First-principles data

Within r2SCAN+rVV10, Pt<sub>2</sub>SSe<sub>2</sub>Te [P2<sub>1</sub>, no. 4] is found to have an a-axis lattice constant of 5.686 angstrom, a b of 8.542 angstrom, a unit-cell edge length c of 5.877 angstrom, a density of 8.235 g/cc, an average nearest-neighbor distance of 2.385 angstrom and an interaxial angle β in the conventional cell of 90.79 deg.

Within DFT (r2SCAN), neutral C<sub>i</sub> in Ta<sub>4</sub>NbV<sub>3</sub>C<sub>4</sub> [P3m1, no. 156] (48-atom simulation cell, with respect to the elemental phases) is found to have an energy of formation of -0.66 eV.

Within DFT (r2SCAN), Si<sub>2</sub>GeSn [P3m1, no. 156] is found to have an a-axis lattice constant of 4.091 angstrom and a unit-cell edge length c of 20.05 angstrom.

Vanadium on the hafnium site in Hf<sub>2</sub>Ti<sub>3</sub>Si<sub>4</sub> [P2<sub>1</sub>/c, no. 14] (1 out of 8) was studied in hybrid DFT (HSE06), where its density of states within about 0.4 eV of the Fermi energy equals 0.408 states/eV per atom.

Within hybrid DFT (HSE06), K<sub>2</sub>SBr<sub>3</sub>Cl<sub>3</sub> [Fmm2, no. 42] is found to have a density of 2.881 g/cc, an average nearest-neighbor distance of 2.641 angstrom, an a-axis lattice constant of 10.09 angstrom, a b of 10.22 angstrom, a unit-cell edge length c of 10.21 angstrom and an avg. NN distance (Cl) of 2.302 angstrom.

Within DFT-PBEsol, the Ta<sub>2</sub>AlO<sub>6</sub> (1 0 0) surface [P4<sub>2</sub>/mnm, no. 136] (9.3 Å slab) is found to have an IP of 4.82 eV.

Neutral Zn<sub>Sn</sub> (site 2 of 2) in MgZnSn<sub>3</sub>O<sub>8</sub> [Cm, no. 8] (26-atom supercell) was studied in r2SCAN+D3(BJ), where its net spin magnetisation per cell equals 2 μ_B and its maximum local spin moment equals 0.390 μ_B.

Neutral Ge<sub>Se</sub> (site 2 of 4) in Sc<sub>2</sub>GeSe<sub>4</sub> [R3m, no. 160] (28-atom simulation cell, with respect to the elemental phases) was studied in optB88-vdW (remark: doubtful: it includes the strain energy of another functional's geometry), where its energy of formation equals 3.82 eV.

Within DFT-PBEsol, the NaLi<sub>2</sub>AgI<sub>4</sub> (1 0 0) surface [I-42m, no. 121] (6.6 Å slab) is found to have an electron affinity χ of 3.20 eV.

A (001) film of Pt6Ni2Al (about 8 Å thick (on the ordered crystal's own axes), with Pd for the outermost Pt) was studied in DFT-PBEsol, where its net spin moment equals 0.14 μB/atom.

The (11-20) surface of Au2SnSb [R3m] (6.2 Å film) was studied in DFT-PBEsol, where its average nearest-neighbor distance equals 2.735 angstrom, its z<sub>max</sub> − z<sub>min</sub> of the slab's atomic positions equals 4.731 angstrom and its minimum distance between any two atoms equals 2.712 angstrom.

Within GLLB-SC, Zn<sub>4</sub>TeSe<sub>3</sub> [R-3m, no. 166] is found to have an electron band mass of 0.21 m0.

Within PET-MAD-S 1.6 (machine-learned potential), V<sub>5</sub>GaGe<sub>2</sub> [I4/mcm, no. 140] is found to have a G<sub>VRH</sub> of 97.06 GPa, a modulus of elasticity (Hill average) of 243.9 GPa, an elastic stiffness coefficient c<sub>11</sub> of 341.7 GPa, an elastic stiffness coefficient c<sub>12</sub> of 100.5 GPa, an elastic stiffness coefficient c<sub>13</sub> of 84.16 GPa and an elastic stiffness coefficient c<sub>33</sub> of 289.7 GPa.

CaPd<sub>12</sub>Sn<sub>3</sub> [P4/mmm, no. 123] was studied in DFT-PBEsol, where its density of states within about 0.4 eV of the Fermi energy equals 0.561 states/eV per atom.

the Mg<sub>5</sub>La<sub>6</sub>Ag (0 1 0) surface [Cmmm, no. 65] (16.5 Å slab) was studied in BEEF-vdW, where its work function φ equals 3.31 eV.

the Mg<sub>2</sub>Rh<sub>3</sub>Ge<sub>2</sub> (10-11) surface [R-3m, no. 166] (7.2 Å slab) was studied in DFT (r2SCAN), where its surface energy equals 1.64 J/m^2.

Within PET-MAD-S 1.6+D3(BJ) (machine-learned potential), As<sub>S</sub> (site 5 of 10) in W<sub>4</sub>MoS<sub>10</sub> [R3m, no. 160] (1 out of 30) is found to have a substitution energy E<sub>sub</sub> of 1.49 eV.

Within DFT (LDA), lanthanum scandium oxide [P-6m2, no. 187] is found to have an electron band mass of 0.52 m0.

Nb<sub>7</sub>ReRh<sub>8</sub> [C2/m, no. 12] (two solute atoms far from each other) was studied in hybrid DFT (HSE06), where its density of states within about 0.4 eV of the Fermi energy equals 0.583 states/eV per atom.

Sb<sub>Nb</sub> (site 1 of 2) in ZrNb<sub>2</sub>VN<sub>4</sub> [Pmm2, no. 25] (x_Sb = 25%) was studied in AM05, where its density of states within about 0.4 eV of the Fermi energy equals 0.342 states/eV per atom.

the CaLaCo<sub>4</sub>As<sub>4</sub> (1 0 1) surface [P4/mmm, no. 123] (7.4 Å slab) was studied in DFT (r2SCAN), where its calculated band gap E<sub>g</sub> equals 0.00 eV.

Within DFT-PBEsol, the LaPt<sub>2</sub>Ge (1 0 0) surface [Pnma, no. 62] (3.8 Å slab) is found to have a work function φ of 3.67 eV.

O substituting for N (site 1 of 2) in Ga5AlN2P4 [Cm] (1 in 6) was studied in hybrid DFT (HSE06), where its calculated largest gap near E<sub>F</sub> equals 0.980 eV and its calculated energy gap between occupied and unoccupied states equals 0.000 eV.

A two-dimensional (2D) nanosheet of Nb<sub>2</sub>Sn<sub>3</sub>S<sub>6</sub>Se<sub>4</sub> [Cm, no. 8] (2 layers thick) was studied in rVV10, where its cleavage energy E<sub>cl</sub> equals 0.40 J/m^2.

Neutral N<sub>i</sub> in Zr<sub>7</sub>C<sub>3</sub>N<sub>4</sub> [C2/m, no. 12] (42-atom simulation cell, with respect to the elemental phases) was studied in PET-OMAD-S (machine-learned potential), where its energy of formation equals 2.33 eV.

Within GAM, the Cd<sub>2</sub>Zn<sub>2</sub>S<sub>3</sub>Te (11-20) surface [R3m, no. 160] (6.1 Å slab) is found to have an electron affinity χ of 3.75 eV.

Within DFT (LDA), the Ti<sub>2</sub>Pd<sub>2</sub>GaSb (1 1 0) surface [I-42d, no. 122] (8.5 Å slab) is found to have a work function φ of 4.10 eV.

Within DFT (r2SCAN), Zr<sub>4</sub>CoPt [I422, no. 97] is found to have an a-axis lattice constant of 6.520 angstrom, a unit-cell edge length c of 5.454 angstrom, a density of 8.866 g/cc, an average nearest-neighbor distance of 2.770 angstrom and a minimum distance between any two atoms of 2.727 angstrom.

A neutral Cl interstitial in Sr3AsClBr2 [P4/mmm] (28-atom cell) was studied in DFT (r2SCAN), where its largest displacement of a host atom equals 0.935 angstrom.

Neutral Cd<sub>Mg</sub> in MgCd<sub>2</sub>SnO<sub>4</sub> [Amm2, no. 38] (32-atom supercell) was studied in DFT (LDA), where its calculated energy gap between occupied and unoccupied states equals 0.680 eV.

Within DFT (r2SCAN), Co<sub>Ir</sub> in IrRhIn<sub>2</sub> [Fm-3m, no. 225] (1 out of 8) is found to have a density of states within about 0.4 eV of the Fermi energy of 0.433 states/eV per atom, a spin polarization near the Fermi level of 7.16 % and a maximum local spin moment of 1.550 μ_B.

Within hybrid DFT (HSE06), a (110)-oriented slab of Sn<sub>3</sub>AsTe<sub>2</sub> (around 12 Å in thickness, indices relative to the ordered structure's axes, outermost Sn exchanged for Hf) is found to have an electron affinity χ of 3.68 eV.